Computed values

| Crystal | Symmetry | Case | Method | Remark | Result |
|---|---|---|---|---|---|
| amorphous 1:2:1 indium-gallium-zinc oxide | - | In atom (neighbours O at 2.07, 2.11, 2.13, 2.17 and 2.23 Å; nearest metal Ga at 3.09 Å; 5.04 Å from the defect) at an O vacancy holding one H (charge 0; as H on metal; the missing O was bonded to 3 In and 1 Ga; nearest metals Ga at 2.2 Å, In at 2.4 Å, In at 2.5 Å, In at 2.6 Å and Zn at 3.1 Å) | DFT (r2SCAN) | not checked against measurements; a learned potential made the glass; it may ionize in a larger cell; this method's Ga and In couplings were 30 to 70% too small in two measured radicals; the isotropic part lacks core polarization; this form is never the stable one in HSE06 | a_iso(¹¹⁵In) 101 MHz; ¹¹⁵In hyperfine interaction along the principal axis of weakest coupling 101 MHz; ¹¹⁵In HFCC (intermediate-magnitude principal component) 101 MHz; principal value of A(¹¹⁵In) with the largest magnitude 102 MHz |
| V_O+NH near the interface of amorphous Al₂O₃ on amorphous InGaZnO₄ | - | within non-crystalline Al₂O₃, 0.6 Å from interface no. 1 | hybrid DFT (HSE06) | one site in one model; a lower structure may be missing; the passivant doesn't stay bonded at the defect; not checked against measurements | energy released on binding a free NH radical (positive if bound), charge +2 throughout 0.69 eV; binding energy relative to an isolated NH radical (positive if bound) with the Fermi level at the valence band maximum of amorphous InGaZnO₄ 0.69 eV; binding energy EB w.r.t. an isolated NH radical (EF = (EC + EV)/2 in a-InGaZnO₄, positive means bound) 0.98 eV; energy gained on binding a free NH radical with the Fermi level at the bottom of the amorphous InGaZnO₄ conduction band 3.60 eV |
| amorphous oxide of In and Zn in the atomic ratio 1:3 | - | Zn atom (bonded to 4 O; 3.73 Å from the defect) at an O vacancy (charge 0; the missing O was bonded to 1 In and 3 Zn; nearest metals In at 1.7 Å, Zn at 1.8 Å, Zn at 1.9 Å, Zn at 2.3 Å and Zn at 3.4 Å) | DFT (r2SCAN) | not checked against measurements; a learned potential made the glass; with the core hole its sign may differ | initial-state Zn 1s core-level binding energy shift relative to the Zn average in the defect-free film 0.06 eV; initial-state contribution to the Zn 1s binding energy shift, referenced to the same atom with no defect present -0.47 eV |
| ZrO₂ in the tetragonal P42/nmc phase with 12.5% gadolinium and 12.5% niobium substitution on the cation sublattice | - | zero pressure, one Zr₂₄Gd₄Nb₄O₆₄ SQS | DFT-PBEsol | the same calculation in r2SCAN+rVV10 missed its lab check | energy relative to the polar orthorhombic Pca2_1 phase -26.0 meV per formula unit |
| gas-phase dissociation Ni(CO)(PMe3) → Ni(CO) + PMe3 | - | - | B2GP-PLYP-D3(BJ)//ωB97X-D3(BJ) | not checked against measurements | bond cleavage energy at 0 K 2.19 eV |
| gaseous Si(OH)3 | - | name: trihydroxosilicon | ωB97M-V//ωB97X-D3(BJ) | - | Si(3p) character of the attached electron's orbital at the anion's equilibrium geometry 35 %; Si(3s) character of the attached electron's orbital at the anion's equilibrium geometry 32 %; O(2p) character of the attached electron's orbital at the anion's equilibrium geometry 19 %; H(1s) character of the attached electron's orbital at the anion's equilibrium geometry 6 %; proportion of the added electron's orbital lying outside the occupied shells of the free atoms at the optimized anion geometry 6 %; root-mean-square (RMS) radius of the orbital occupied by the extra electron in the geometry-optimized anion 1.8 Å |
| amorphous Al2O3 with 7.2 OH per nm² | - | reaction SiCl4 → SiCl3* + Cl*, 1.11 nm² cell, gas at 10 Pa | transition-state theory on HSE06-D3(BJ)//r2SCAN+rVV10 | r2SCAN+rVV10 missed its lab check on sticking probabilities; a higher saddle may lie on the way; includes a surface proton's move; one patch of a glass that a learned potential made; other bonds change too; the slab has a lower form; with estimated vibrations | log10[k(250 °C)/s⁻¹] for the adsorbed precursor state reacting 10.6 |
| copper | No. 225 | substitutional In (Cu site) at the 1/2⟨110⟩ dislocation of edge character, b = 1/2⟨110⟩, ξ ∥ ⟨112⟩, (111) glide plane, defect repeated periodically every 8.7 Å along the line | DFT-PBEsol | the same calculation in r2SCAN missed its lab check | dislocation binding energy Eb (Eb > 0 means attraction) 0.44 eV |
| amorphous 1:1:4 indium-gallium-zinc oxide | - | O atom (of a hydroxyl; neighbours Ga at 1.92 Å (which has 4 O), Zn at 2.09 Å (4 O), Zn at 2.14 Å (4 O); H at 1.004 Å; 1.0 Å from the defect) at interstitial H (charge +1; as a hydroxyl; nearest metals Ga at 2.5 Å, Zn at 2.5 Å, Zn at 2.5 Å, Zn at 2.6 Å and Zn at 2.9 Å) | LAK ΔSCF on r2SCAN geometries | a learned potential made the glass; without the cell's charged background, about 0.2 eV higher per unit of positive charge | ΔEB(O 1s) with respect to the pristine-film O average 2.21 eV |
| a free-standing (001) film of 3 cation layers cut from polar orthorhombic (Pca21) Hf0.5Zr0.5O2 | - | polar axis c, Hf and Zr in alternate planes, with 1 × (F⁻ added on the positive face and O replaced by F on the negative face) per 26 Å² cell | r2SCAN+rVV10 | not checked against measurements | mid-film polar off-centering as a proportion of bulk, measured along the bulk off-centering direction 114 %; magnitude of the in-plane cation–anion polar displacement at the film center 0.034 Å; cation off-centring towards the positive face, measured relative to the anions at the film centre 0.330 Å |
| substitutional Cl at the O site in low-density amorphous InGaZnO₄ (ρ = 5.24 g/cm³) | - | in place of an O atom that had two Ga neighbors at 1.81 and 1.86 Å and one Zn neighbor at 2.00 Å | HISS | a learned potential made the glass; not checked against measurements; one site in one model; the ion has left its site, so it's more like an interstitial near a neutral vacancy | E_CBM - E(+/−) -0.28 eV |
| Si(100)-(2×1):H with one H per dimer atom | - | reaction MoCl5 → MoCl4* + Cl* (opening one of the surface's Si-Si bonds), 1.18 nm² supercell, gas pressure 10 Pa | transition-state theory on HSE06-D3(BJ)//r2SCAN+rVV10 | r2SCAN+rVV10 missed its lab check on sticking probabilities; a lower path may exist; with estimated vibrations | log10[k(250 °C)/s⁻¹] for the adsorbed precursor state reacting 2.2 |
| the reaction SiH3OH* → SiH3* + OH* on Ru/Si-terminated CsCl-type RuSi(110) | - | - | optB88-vdW//rev-vdW-DF2 | the same calculation in rev-vdW-DF2 missed its lab check; it probably has a faster way to split | Ea from the adsorbed reactant 0.84 eV; energy of the activated complex relative to the reactant in the gas phase -0.72 eV |
| acac* + CH₃OH* → Hacac* + CH₃O* on Ni(111) | - | Hacac: acetylacetone (enol), acac: acetylacetonate | optB88-vdW//rev-vdW-DF2 | not checked against measurements | reaction energy with each species adsorbed separately -0.12 eV |
| OH- and NH-terminated β-Si₃N₄(0001) (6.0 OH/nm², 6.0 NH/nm²) | - | reaction O-H* + HfI4 → O-HfI3* + HI, 1.50 nm² supercell, gas pressure 10 Pa | transition-state theory on ωB97M-V//r2SCAN+rVV10 | r2SCAN+rVV10 missed its lab check on sticking probabilities; a lower path may exist; the slab has a lower form | decadic logarithm of the reverse reaction rate constant, k in s⁻¹, at 250 °C 2.5; lg of the reactive collision probability at the surface at 250 °C -4.6 |
| the reaction Rh(C2H5)(PF3)2* → Rh(PF3)2* + C2H5* on Rh(111) | - | - | r2SCAN+rVV10//rev-vdW-DF2 | this method puts whole depositions too far uphill; the slab's lower magnetic state isn't used | reaction energy with each species adsorbed separately 0.19 eV |